Computed values

A sheet of SnO2 was studied in r2SCAN+rVV10, where its computed direct gap E$_g$,dir equals 4.047 eV.
Sc$_2$LuAlO$_6$ in P-6m2, #187 (+3% uniaxial strain along [0001]) was studied in DFT (r2SCAN), where its computed direct gap E$_g$,dir equals 4.055 eV.